According to hybrid DFT (HSE06), CsErS2 (space group R-3m) has a computed energy gap of 2.99 eV.